Simulation summary

Sb3AsNb4O16 (P1, triclinic) / LDA (remark: doubtful) / mean electron effective mass 1.80 electron masses
BiInSe3 (P21/m, monoclinic) / r2SCAN+D3(BJ)-ATM / mean electron effective mass 0.14 electron masses
LiCaBN2 (I-4m2) / N12 / mean electron effective mass 0.58 electron masses
ScInAl2N4 (R-3m) / LDA / mean electron effective mass 0.48 electron masses
Cs3SbTe3 (R3m) / PBEsol / mean electron effective mass 0.43 electron masses
Ag2LiAsTe4 (I-4, tetragonal) / HSE06 / mean electron effective mass 0.31 electron masses
Mg4TaPN6 (Cm) / r2SCAN (remark: doubtful) / mean electron effective mass 0.94 electron masses
HgSiF6 (R-3) / PBEsol / mean electron effective mass 0.66 electron masses
Zn3BiI3 (Pm) / PBEsol (remark: doubtful: the gap is so narrow that the bands may be inverted) / mean electron effective mass 0.06 electron masses
LaYV2O8 (I-4m2) / r2SCAN+D3(BJ) / mean electron effective mass 1.20 electron masses
ordered NaGaS0.5Se1.5 (C2, monoclinic) / r2SCAN+D3(BJ) / mean electron effective mass 0.26 electron masses
K2NbSbO6 (Fm-3m, cubic) / r2SCAN / mean electron effective mass 0.34 electron masses
ZrPbS3Se (Cmc21, orthorhombic) / rVV10 / mean electron effective mass 0.63 electron masses
Ba2SbAsO6 (Fm-3m, cubic) / r2SCAN+rVV10 / mean electron effective mass 0.26 electron masses
Na2ThBr3Cl3 (P31m, trigonal) / LDA (remark: doubtful) / mean electron effective mass 5.23 electron masses
TeSO6 (R-3) / PBEsol / mean electron effective mass 0.51 electron masses
KNa2H2F (Amm2, orthorhombic) / vdW-DF-cx / mean electron effective mass 0.72 electron masses
YInSSe (R3m) / optB88-vdW / mean electron effective mass 0.56 electron masses
ZnIn2Se4 (R3m, rhombohedral) / r2SCAN+D4 / mean electron effective mass 0.09 electron masses
K2CdThTe2S2 (P2/m) / r2SCAN+D4 / mean electron effective mass 0.56 electron masses
ordered Sr2BO3Br0.5Cl0.5 (P3m1, trigonal) / r2SCAN+D3(BJ)-ATM / mean electron effective mass 0.52 electron masses
Cs2CaMgSb2 (P-4m2) / r2SCAN / mean electron effective mass 0.23 electron masses
CaCu2SiSe4 (I-42m, tetragonal) / HSE06 / mean electron effective mass 0.19 electron masses
NaICl (P1) / PBEsol (remark: doubtful) / mean electron effective mass 0.72 electron masses